DFT results

Crystal	System	Functional	Remark	Result
Co(CH2CHCH2)(CO)3/Si-terminated CoSi2(111) with an H precoverage of 8.1 nm⁻²	in-plane cell area 1.49 nm²	optB88-vdW//rev-vdW-DF2	the same calculation in rev-vdW-DF2 missed its lab check on clean surfaces; the layer has a lower arrangement that the search missed	E_ads (negative if bound) -1.52 eV
ZrCl4 on C(111):H (diamond, one H per topmost C)	intact molecule, surface coverage 1.14 nm^-2	ωB97M-V//r²SCAN+rVV10	not checked against measurements	adsorption energy E_ads (negative = exothermic) -0.49 eV
Si3H8 adsorbed on Si-terminated PtSi(011) (axes b < a < c) precovered with 5.1 F per nm²	1.58 nm² cell	r²SCAN+rVV10//rev-vdW-DF2	the same calculation in rev-vdW-DF2 missed its lab check on clean surfaces; it may split as it lands	E_ads (negative if bound) -0.61 eV; change in adsorption energy relative to the clean surface (positive = weaker binding) -0.09 eV
CH3N(CH3)CH2CHNCH3/NiAl(100) (Al-terminated)	-	RPBE//rev-vdW-DF2	the same calculation in rev-vdW-DF2 missed its lab check	E_ads (negative if bound) -1.77 eV; formation energy relative to CH4(g), NH3(g) and H2(g) 5.19 eV
MeOH adsorbed on Si(111), with one OH on each top Si atom	intact molecule, surface coverage 0.87 nm^-2	RPBE-D3//r²SCAN+rVV10	not checked against measurements; an idealized termination	adsorption energy E_ads (negative = exothermic) -0.69 eV
HNMe2 adsorbed on fluorinated MgO(111), with 13.1 bridging F per nm²	coverage 1.09 per nm², intact	ωB97M-V//r²SCAN+rVV10	not checked against measurements	adsorption energy E_ads (negative = exothermic) -0.34 eV
HMe-amd on Al/Ru-terminated RuAl(110)	HMe-amd: N,N'-dimethylacetamidine	optB88-vdW//rev-vdW-DF2	the same calculation in rev-vdW-DF2 missed its lab check	E_ads (negative if bound) -2.03 eV; formation energy relative to CH4(g), NH3(g) and H2(g) 2.46 eV
CH3 adsorbed on Si-terminated NiSi2(111) precovered with 3.5 CH3 per nm²	1.15 nm² cell	optB88-vdW//rev-vdW-DF2	the same calculation in rev-vdW-DF2 missed its lab check on clean surfaces	E_ads (negative if bound) -2.53 eV; change in adsorption energy relative to the clean surface (positive = weaker binding) 0.16 eV
HNMe2 adsorbed on AlN(10-10), with one NH2 on each top Al and one H on each top N	intact molecule, surface coverage 1.08 nm^-2	ωB97M-V//r²SCAN+rVV10	not checked against measurements	adsorption energy E_ads (negative = exothermic) -0.50 eV
CH3CH2I adsorbed on Mo(110) with a precoverage of 1.8 CH2CHCHCH2 nm⁻²	in-plane cell area 1.12 nm²	rev-vdW-DF2	this method missed its lab check on clean surfaces; the layer has a lower arrangement that the search missed	E_ads (negative if bound) -1.23 eV; change in adsorption energy relative to the clean surface (positive = weaker binding) 0.17 eV
CoCp2 adsorbed on Co/Si-terminated CoSi(100) precovered with 6.4 Cl per nm²	1.56 nm² cell	RPBE//rev-vdW-DF2	the same calculation in rev-vdW-DF2 missed its lab check on clean surfaces; includes a transfer of charge that depends on the cell, and is probably overstated	E_ads (negative if bound) -1.13 eV
SiF4 adsorbed on fluorinated anatase TiO2(101), with 5.2 terminal F and 5.2 bridging F per nm²	intact molecule, surface coverage 0.86 nm^-2	HSE06-D3//r²SCAN+rVV10	not checked against measurements	adsorption energy E_ads (negative = exothermic) -0.29 eV